Relaxed structures from a DFT study of these cases:
- an inhibitor layer of 1-hexene (bound by BuCHCH2 → BuCHCH2*) on bare Mo(110)
- a full inhibitor layer of 1-hexene (bound by BuCHCH2 → BuCHCH2*) on bare Mo(110)

They can include metastable forms and reference structures, such as a clean host or a free molecule. Learned potentials proposed many of the starting structures, and made any amorphous part.

A slab (C42H77Mo88), relaxed in r2SCAN+rVV10 with the first 44 atoms held:
207
Lattice="12.9631 0 0 -6.1003 11.8623 0 0 0 27.5" pbc="T T F"
Mo 6.482 0 6
Mo 9.15 0.539 6
Mo 11.819 1.078 6
Mo 1.525 1.618 6
Mo 4.194 2.157 6
Mo 6.863 2.696 6
Mo 9.532 3.235 6
Mo -0.762 3.774 6
Mo 1.906 4.314 6
Mo 4.575 4.853 6
Mo 7.244 5.392 6
Mo -3.05 5.931 6
Mo -0.381 6.47 6
Mo 2.288 7.01 6
Mo 4.957 7.549 6
Mo 7.625 8.088 6
Mo -2.669 8.627 6
Mo 0 9.166 6
Mo 2.669 9.706 6
Mo 5.338 10.245 6
Mo -4.957 10.784 6
Mo -2.288 11.323 6
Mo 0 0 8.223
Mo 2.669 0.539 8.223
Mo 5.338 1.078 8.223
Mo 8.007 1.618 8.223
Mo 10.676 2.157 8.223
Mo 0.381 2.696 8.223
Mo 3.05 3.235 8.223
Mo 5.719 3.774 8.223
Mo 8.388 4.314 8.223
Mo -1.906 4.853 8.223
Mo 0.763 5.392 8.223
Mo 3.431 5.931 8.223
Mo 6.1 6.47 8.223
Mo 8.769 7.01 8.223
Mo -1.525 7.549 8.223
Mo 1.144 8.088 8.223
Mo 3.813 8.627 8.223
Mo 6.482 9.166 8.223
Mo -3.813 9.706 8.223
Mo -1.144 10.245 8.223
Mo 1.525 10.784 8.223
Mo 4.194 11.323 8.223
Mo 1.53 1.625 10.441
Mo 9.552 3.211 10.414
Mo 1.916 4.285 10.445
Mo -0.392 6.47 10.429
Mo 2.249 7.007 10.427
Mo 4.937 7.542 10.437
Mo 7.629 8.046 10.428
Mo -2.69 8.656 10.442
Mo 0.01 9.157 10.437
Mo 5.353 10.222 10.425
Mo 9.144 0.541 10.466
Mo 11.82 1.059 10.489
Mo 4.222 2.162 10.508
Mo 6.864 2.72 10.451
Mo -0.761 3.799 10.454
Mo 4.574 4.868 10.484
Mo 7.236 5.381 10.497
Mo -3.048 5.937 10.475
Mo 2.684 9.728 10.472
Mo -4.962 10.786 10.468
Mo -2.288 11.34 10.464
Mo 0.385 11.847 10.481
Mo 8.049 1.536 12.63
Mo 10.65 2.175 12.642
Mo 0.352 2.679 12.625
Mo 8.403 4.327 12.625
Mo -1.984 4.826 12.608
Mo 0.817 5.383 12.647
Mo 3.453 5.916 12.62
Mo 1.153 8.092 12.614
Mo 3.784 8.58 12.571
Mo 6.441 9.167 12.596
Mo -3.847 9.702 12.567
Mo 1.476 10.751 12.64
Mo 2.651 0.53 12.661
Mo 5.3 1.067 12.669
Mo 3.039 3.218 12.703
Mo 6.111 6.461 12.729
Mo 8.736 7.033 12.663
Mo -1.497 7.521 12.655
Mo -1.154 10.234 12.688
Mo 4.301 11.339 12.744
Mo 6.844 11.856 12.662
Mo 5.742 3.7 12.868
H -1.38 8.864 13.918
H 6.061 2.208 13.952
C 0.073 6.796 14.137
H 3.799 9.849 14.106
C -2.837 10.843 14.126
C 9.632 0.864 14.212
C 4.07 4.44 14.231
C 7.72 5.841 14.227
C 5.954 10.614 14.244
C 4.835 5.639 14.31
C 4.973 9.526 14.275
C -1.755 11.769 14.265
C 1.692 2.742 14.406
C 0.817 3.882 14.445
C -1.259 6.275 14.444
C 8.279 0.38 14.486
H 1.383 4.871 14.482
H -1.376 5.147 14.537
C 7.474 4.432 14.564
H -3.663 7.358 14.629
H 2.054 11.117 14.61
H 10.732 2.729 14.668
H 1.496 8.378 14.72
H 6.452 4.119 14.868
H -3.184 10.352 15.047
C 10.422 1.736 15.16
H 0.043 3.921 15.223
H 3.686 4.072 15.183
C 8.664 6.576 15.161
C 0.838 7.578 15.181
H 4.888 9.028 15.249
H 7.731 0.822 15.322
H 8.156 3.98 15.294
H -1.736 6.669 15.344
H 11.383 1.267 15.374
H 9.395 5.847 15.529
H -5.538 11.569 15.517
H -0.051 11.796 15.52
H 1.577 6.898 15.612
H 5.615 7.163 15.589
C 6.641 10.817 15.593
C 4.974 0.054 15.651
H 2.225 1.03 15.659
H 0.55 1.549 15.743
C 1.583 1.915 15.677
H 4.473 2.147 15.715
C 5.118 6.2 15.69
H 7.181 9.883 15.785
H 7.367 8.078 15.94
H -0.81 8.775 15.918
H 5.851 5.543 16.174
H 8.768 2.561 16.284
H 3.287 7.158 16.255
C 8.082 7.356 16.336
C 0.069 8.252 16.311
H -1.449 11.063 16.262
C 4.725 1.351 16.422
H 1.137 10.109 16.446
C 9.757 2.137 16.469
H -3.111 8.581 16.469
H 6.741 2.049 16.588
C 3.932 6.362 16.634
H 4.712 10.77 16.593
H 10.738 4.037 16.664
H 3.324 5.449 16.656
C 5.738 11.096 16.806
H 11.775 0.308 17.001
C 1.803 2.709 16.975
H 2.824 3.097 17.033
H 1.146 3.585 16.972
H 7.521 6.676 16.988
H -0.298 7.476 16.994
H 3.864 1.222 17.078
H 9.588 1.229 17.061
C 0.945 9.237 17.08
C -3.802 8.068 17.152
C 5.915 1.795 17.26
C 10.593 3.129 17.266
H 1.926 8.783 17.269
H -1.367 2.714 17.427
H 5.22 3.825 17.514
H -2.525 6.336 17.517
H -4.268 8.853 17.755
H 6.269 0.963 17.882
H 6.312 9.337 17.902
H 0.49 1.447 18.112
C 5.589 3 18.13
C 4.364 6.708 18.057
C -3.025 7.134 18.072
H 4.812 7.708 18.066
C 6.225 10.416 18.079
C 1.493 1.879 18.216
H -0.658 10.128 18.24
H 2.177 1.024 18.277
H 7.237 10.767 18.311
H 8.976 3.951 18.446
H 5.157 6.019 18.373
C 0.326 9.678 18.398
C 9.955 3.488 18.599
H -2.259 7.673 18.632
H 6.462 3.357 18.68
H 9.266 6.659 18.791
H 2.403 7.317 18.771
H 4.808 2.761 18.857
H 0.95 10.414 18.911
H 4.292 10.306 19.049
H 2.798 5.631 19.091
C 3.214 6.641 19.053
H 0.194 8.826 19.071
H 9.806 2.595 19.212
H 10.568 4.189 19.168
C 5.3 10.675 19.259
C 1.564 2.693 19.5
H 0.852 3.523 19.472
H 5.222 11.746 19.466
H 2.559 3.122 19.64
H 3.536 6.91 20.06
H 5.653 10.184 20.168
H 1.336 2.086 20.379

A slab (C42H77Mo88), relaxed in r2SCAN+rVV10 with the first 44 atoms held:
207
Lattice="12.9631 0 0 -6.1003 11.8623 0 0 0 27.5" pbc="T T F"
Mo 6.482 0 6
Mo 9.15 0.539 6
Mo 11.819 1.078 6
Mo 1.525 1.618 6
Mo 4.194 2.157 6
Mo 6.863 2.696 6
Mo 9.532 3.235 6
Mo -0.762 3.774 6
Mo 1.906 4.314 6
Mo 4.575 4.853 6
Mo 7.244 5.392 6
Mo -3.05 5.931 6
Mo -0.381 6.47 6
Mo 2.288 7.01 6
Mo 4.957 7.549 6
Mo 7.625 8.088 6
Mo -2.669 8.627 6
Mo 0 9.166 6
Mo 2.669 9.706 6
Mo 5.338 10.245 6
Mo -4.957 10.784 6
Mo -2.288 11.323 6
Mo 0 0 8.223
Mo 2.669 0.539 8.223
Mo 5.338 1.078 8.223
Mo 8.007 1.618 8.223
Mo 10.676 2.157 8.223
Mo 0.381 2.696 8.223
Mo 3.05 3.235 8.223
Mo 5.719 3.774 8.223
Mo 8.388 4.314 8.223
Mo -1.906 4.853 8.223
Mo 0.763 5.392 8.223
Mo 3.431 5.931 8.223
Mo 6.1 6.47 8.223
Mo 8.769 7.01 8.223
Mo -1.525 7.549 8.223
Mo 1.144 8.088 8.223
Mo 3.813 8.627 8.223
Mo 6.482 9.166 8.223
Mo -3.813 9.706 8.223
Mo -1.144 10.245 8.223
Mo 1.525 10.784 8.223
Mo 4.194 11.323 8.223
Mo 1.528 1.623 10.437
Mo 9.553 3.213 10.413
Mo 1.913 4.285 10.443
Mo -0.392 6.471 10.43
Mo 2.248 7.006 10.424
Mo 4.938 7.541 10.437
Mo 7.633 8.045 10.431
Mo -2.688 8.656 10.444
Mo 0.009 9.158 10.438
Mo 5.355 10.223 10.425
Mo 9.146 0.542 10.466
Mo 11.82 1.059 10.491
Mo 4.222 2.163 10.508
Mo 6.863 2.722 10.453
Mo -0.763 3.799 10.455
Mo 4.572 4.869 10.481
Mo 7.234 5.382 10.5
Mo -3.048 5.938 10.479
Mo 2.686 9.729 10.472
Mo -4.961 10.784 10.468
Mo -2.287 11.341 10.465
Mo 0.386 11.846 10.48
Mo 8.055 1.54 12.618
Mo 10.649 2.175 12.645
Mo 0.351 2.68 12.622
Mo 8.402 4.328 12.622
Mo -1.983 4.83 12.613
Mo 0.812 5.381 12.646
Mo 3.453 5.916 12.61
Mo 1.156 8.09 12.612
Mo 3.785 8.581 12.564
Mo 6.443 9.167 12.593
Mo -3.847 9.698 12.565
Mo 1.474 10.754 12.638
Mo 2.645 0.533 12.654
Mo 5.303 1.071 12.675
Mo 3.032 3.218 12.696
Mo 6.115 6.462 12.727
Mo 8.725 7.034 12.676
Mo -1.503 7.524 12.66
Mo -1.154 10.235 12.692
Mo 6.841 11.855 12.671
Mo 4.304 11.341 12.752
Mo 5.744 3.69 12.878
H -1.428 8.869 13.92
H 5.903 2.237 14.014
C 0.079 6.808 14.133
H 3.795 9.882 14.101
C -2.841 10.859 14.112
C 9.62 0.861 14.217
C 4.062 4.449 14.223
C 7.745 5.817 14.243
C 4.831 5.646 14.297
C 4.961 9.534 14.263
C 5.982 10.59 14.26
C -1.755 11.781 14.267
C 1.683 2.725 14.399
C 8.259 0.393 14.483
C 0.815 3.87 14.452
H 1.38 4.859 14.486
C -1.254 6.293 14.456
C 7.456 4.412 14.554
H -1.37 5.166 14.55
H 2.024 11.13 14.604
H 10.738 2.714 14.675
H 1.632 8.267 14.697
H -3.774 7.394 14.816
H 6.425 4.117 14.853
H -3.205 10.371 15.024
C 10.416 1.726 15.168
H 0.039 3.908 15.226
H 3.678 4.082 15.175
C 8.677 6.492 15.249
C 0.882 7.562 15.172
H 4.864 9.015 15.224
H 7.708 0.837 15.315
H 8.118 3.932 15.284
H 11.372 1.244 15.379
H -1.72 6.689 15.361
H 9.477 5.775 15.465
H 2.234 0.999 15.623
C 1.563 1.863 15.649
H 1.543 6.828 15.642
H 5.62 7.176 15.562
C 6.677 10.673 15.623
H -5.419 11.333 15.584
H -0.09 11.746 15.582
C 4.936 0.06 15.671
H 0.543 1.455 15.686
H 4.342 2.132 15.724
C 5.118 6.213 15.67
H -0.601 8.991 15.812
H 7.091 9.667 15.783
H 5.848 5.555 16.151
H 3.267 7.135 16.229
H 6.667 2.232 16.339
H 8.77 2.554 16.309
C 0.172 8.361 16.258
H -2.71 8.693 16.26
H -1.548 11.093 16.279
C 4.711 1.379 16.424
H 1.521 10.027 16.367
C 9.765 2.139 16.482
H 7.344 7.699 16.475
H 10.771 4.032 16.615
C 3.941 6.372 16.623
C 8.092 6.913 16.601
H 3.361 5.441 16.675
H 4.777 10.649 16.67
C 5.799 11.015 16.833
H 11.813 0.237 16.949
H -0.33 7.669 16.945
C 1.75 2.635 16.963
H 2.759 3.056 17.025
H 1.066 3.49 16.982
H 7.573 6.045 17.019
C 1.156 9.236 17.033
H 9.613 1.237 17.089
C 5.957 1.921 17.111
H 3.933 1.235 17.176
C 10.612 3.148 17.248
C -3.193 8.722 17.238
H -3.959 9.501 17.206
H 2.039 8.645 17.304
H -1.355 2.724 17.426
H 5.123 3.888 17.462
C 9.156 7.376 17.593
H 6.449 1.126 17.686
H -3.021 6.613 17.661
C 5.65 3.106 18.016
C 4.383 6.767 18.031
H 4.715 7.812 18.028
H -2.435 9.025 17.964
H 6.425 9.349 18.044
H 0.452 1.384 18.127
C 6.333 10.437 18.138
H -0.315 10.464 18.053
H 2.126 0.887 18.174
C 1.477 1.771 18.188
H 5.259 6.173 18.316
C 0.56 9.855 18.289
H 7.347 10.812 18.315
H 6.559 3.547 18.432
H 9.016 4.055 18.396
C 9.981 3.57 18.566
H 8.703 7.435 18.588
H 2.383 7.131 18.811
H 1.284 10.496 18.798
H 5.009 2.808 18.851
H 0.246 9.081 18.995
H 10.614 4.274 19.11
H 3.002 5.512 19.126
C 3.284 6.567 19.068
H 9.807 2.706 19.213
H 4.429 10.399 19.171
C 5.442 10.783 19.322
H 11.467 0.004 19.45
C 1.66 2.529 19.495
H 0.997 3.398 19.536
H 2.685 2.895 19.594
H 3.604 6.884 20.062
H 5.822 10.363 20.255
H 1.443 1.901 20.361
